Calculated properties

compound  case  functional  remark  minimum Ga–O bond length [Å]  longest Ga–O bond length [Å]
bare β-Ga2O3 (010) surface  surface Ga atom (bonded to 5 O; 1.7 Å below the adsorbate-free surface's top heavy atom) beside the adsorbed product of the step TiCl4 → TiCl3* + Cl*, coverage 0.73 × 10¹⁴ cm⁻²  r2SCAN+rVV10  the surface is metastable, as it has a lower form; the product may have lower forms  1.84  2.06